Within rev-vdW-DF2, the band of the Si-O stretch of OH bonded to Mg and Si (one mode per cell) at the reacting site after the step O-SiMe3* + MgCp2 → O-Mg(C5H5)* + Si(C5H5)Me3 (earlier: SiMe3(NMe2) binds at O-H and loses NMe2 as HNMe2) on α-cristobalite SiO2(101) slab bearing 4.9 single silanols (≡Si-OH) per square nanometer of surface (1.6 nm² cell) (remark: the product may have lower forms) is found to have a mean bond distance of the stretching bonds of 1.681 Å.